Calculations on Ag2ZnAl (Cm) with r²SCAN yield an Ag 4d orbital occupancy per atom of 9.8, an occupied Ag 4d band center relative to the Fermi level of -5.59 eV, a Zn 3d orbital occupancy per atom of 10, an occupied Zn 3d band center relative to the Fermi level of -7.90 eV, an Al 3p orbital occupancy per atom of 2.8 and an occupied Al 3p band center relative to the Fermi level of -3.88 eV.

With r²SCAN, we obtain for Y6ZnSe2S3 (C2/m) an Y 4d orbital occupancy per atom of 2.2, a Zn 3d orbital occupancy per atom of 9.9, an occupied Zn 3d band center relative to the Fermi level of -7.28 eV, a Se 4p orbital occupancy per atom of 4.6, an occupied Se 4p band center relative to the Fermi level of -4.85 eV and a S 3p orbital occupancy per atom of 4.7.

With r²SCAN+U+rVV10, we obtain for Cs4MnSb2Br12 (R-3m) a Sb 5p orbital occupancy per atom of 2.2, a Br 4p orbital occupancy per atom of 5.5 and a centre of gravity of the occupied Br 4p states with respect to the top of the valence band of -2.27 eV.

With r²SCAN, we obtain for ScTa3Ru4 (Pmmm) a Sc 3d orbital occupancy per atom of 1.8, an occupied Sc 3d band center relative to the Fermi level of -3.07 eV, a Ta 5d orbital occupancy per atom of 3.7, an occupied Ta 5d band center relative to the Fermi level of -3.77 eV, a Ru 4d orbital occupancy per atom of 7.3 and an occupied Ru 4d band center relative to the Fermi level of -3.56 eV.